Simulation summary

Calculations on CaSe2 (C2/c) with TM yield a calculated E<sub>gap</sub> of 0.8 eV.
Calculations on ordered Ga<sub>0.25</sub>Al<sub>0.75</sub>P (Pmm2, No. 25) ((100) in-plane biaxial strain of +1.5%, no out-of-plane cell relaxation) with DD-RSH-CAM yield a calculated E<sub>gap</sub> of 2.3 eV.
Calculations on CoRuCuAl<sub>2</sub> (P4mm, No. 99) (+1.8% shear deformation between [001] and [100]) with HSE03 yield a calculated E<sub>gap</sub> of 0.0 eV.
Calculations on HfTiMoS<sub>6</sub> (R3, No. 146) with mBEEF yield a calculated E<sub>gap</sub> of 0.0 eV.
With SCAN, we obtain for ordered Cs<sub>0.4</sub>Na<sub>0.6</sub>Br (C2/m, No. 12) (cell parameters taken from Rb<sub>2</sub>Na<sub>3</sub>Br<sub>5</sub>) a calculated E<sub>gap</sub> of 4.8 eV.
Calculations on Sr2ZrTiO6 (P4mm) with hybrid DFT (HSE06) yield a calculated E<sub>gap</sub> of 3.5 eV.
Calculations on a two-dimensional (2D) nanosheet of AmOCl with PBEsol+U yield a calculated E<sub>gap</sub> of 1.7 eV.
Calculations on HfTi2Ga4 (Immm) with HISS yield a calculated E<sub>gap</sub> of 0.0 eV.
Calculations on C<sub>10</sub>H<sub>8</sub>Br<sub>2</sub>I<sub>2</sub>Sb<sub>2</sub>Pt (P-1, No. 2) with HSE03+SOC yield a calculated E<sub>gap</sub> of 0.0 eV.
With PBEsol+D3(BJ), we obtain for AgC<sub>4</sub>N<sub>3</sub> (Ima2, No. 46) a calculated E<sub>gap</sub> of 3.3 eV.
Calculations on ZnTa2O6 (P42/mnm) (+0.5% biaxial strain in the (100) plane) with B3PW91 yield a calculated E<sub>gap</sub> of 4.7 eV. Experiment gives unstrained ZnTa2O6 (Pbcn) a band gap of 4.36 eV.
With LAK, we obtain for Si<sub>2</sub>Ge (P6<sub>3</sub>/mmc, No. 194) a calculated E<sub>gap</sub> of 0.0 eV.
Calculations on Cu3AuS2 (R32) with DFT (PBEsol) yield a calculated E<sub>gap</sub> of 0.9 eV.
With hybrid DFT (HSE06), we obtain for LuCuO2 (R-3m) (-1.6% uniaxial strain along [1-100]) a calculated E<sub>gap</sub> of 3.8 eV.
With DFT (r2SCAN), we obtain for Nb<sub>2</sub>P<sub>3</sub> (Cmcm, No. 63) a calculated E<sub>gap</sub> of 0.0 eV.
With HSE06+D3(BJ), we obtain for SbAsTe<sub>3</sub> (C2/m, No. 12) a calculated E<sub>gap</sub> of 0.5 eV.
With vdW-DF-C09, we obtain for TlGaSTe (P3m1, No. 156) ((0001) in-plane biaxial strain of +3%) a calculated E<sub>gap</sub> of 0.0 eV.
With MGGAC, we obtain for KAu2P (I-42d) (-0.75% biaxial strain in the (001) plane) a calculated E<sub>gap</sub> of 1.1 eV.
With hybrid DFT (HSE06), we obtain for BaAu2 (Imma) (on the lattice of BaHg2) a calculated E<sub>gap</sub> of 0.0 eV.
Calculations on BaNbB<sub>4</sub> (P6/mmm, No. 191) with HSE03 yield a calculated E<sub>gap</sub> of 0.0 eV.
With PBE0, we obtain for C6Br4O6Ru2 (C2/m) (at 2 GPa) a calculated E<sub>gap</sub> of 4.2 eV.
Calculations on C<sub>2</sub>H<sub>8</sub>N<sub>2</sub> (P2<sub>1</sub>/c, No. 14) (at 3 gigapascals) with HSE06+D3 yield a calculated E<sub>gap</sub> of 6.1 eV.
Calculations on bromoform (CHBr<sub>3</sub>) (P6<sub>3</sub>, No. 173) with HSE06+D3 yield a calculated E<sub>gap</sub> of 5.2 eV.
Calculations on Y<sub>2</sub>FeNiGe<sub>4</sub> (Amm2, No. 38) with HISS yield a calculated E<sub>gap</sub> of 0.0 eV.
Calculations on InAl<sub>5</sub>As<sub>4</sub>Sb<sub>2</sub> (P3m1, No. 156) with hybrid DFT (HSE06) yield a calculated E<sub>gap</sub> of 0.3 eV.
With r2SCAN+rVV10, we obtain for WNb<sub>3</sub>S<sub>7</sub>Te (Pm, No. 6) ((001) in-plane biaxial strain of +2.4%) a calculated E<sub>gap</sub> of 0.0 eV.
Calculations on Cs<sub>2</sub>PdHg<sub>2</sub>Cl<sub>8</sub> (C2/m, No. 12) (cell parameters taken from Rb<sub>2</sub>PdHg<sub>2</sub>Cl<sub>8</sub>) with WC (remark: doubtful: it relaxed to a cell whose proportions differ from the given one's by over 8%) yield a calculated E<sub>gap</sub> of 1.6 eV.
With GW (G0W0@PBEsol), we obtain for sillenite Bi<sub>12</sub>ZrO<sub>20</sub> a calculated E<sub>gap</sub> of 3.1 eV.
With DFT (r2SCAN), we obtain for a sheet of Al2Si2P3Br3 a calculated E<sub>gap</sub> of 2.8 eV.
Calculations on HfZr2O (C2) (at 9 GPa) with DFT (PBEsol) yield a calculated E<sub>gap</sub> of 0.0 eV.
Calculations on Al<sub>2</sub>TiO<sub>5</sub> (Pnnm, No. 58) with WC yield a calculated E<sub>gap</sub> of 3.8 eV.
Calculations on ordered FeCoSi<sub>0.25</sub>Ge<sub>0.75</sub> (Pm, No. 6) with hybrid DFT (HSE06) yield a calculated E<sub>gap</sub> of 0.0 eV.